Computed values

Within HSE06 on r2SCAN geometries, the recoil ejection of Hf from the surface of amorphous HfO2 with 6.7 OH per nm², then modified (OH replaced by Br: 3.3 per nm²) (kick along the outward normal to the Hf atom, which has 5 Hf-O and 2 Hf-Br bonds to the surface and lies 3.55 Å below the highest atom, 1.19 nm² cell at 0 K) (remark: not checked against measurements; a learned potential made the glass) is found to have a single-point removal energy of neutral Hf with no geometry optimization of 23.89 eV. Within PBEsol on r2SCAN geometries, the recoil ejection of Cl from the surface of initially clean Si(100)-p(2×2) (asymmetric dimers) with 10.2 Cl/nm² added (momentum imparted along the outward normal to the topmost atom, Cl, held to the surface by 1 Cl-Si bond, 1.18 nm² surface cell at 0 K) (remark: the same calculation in r2SCAN missed its lab check on differences between elements' cohesive energies) is found to have a single-point removal energy of neutral Cl with no geometry optimization of 4.58 eV.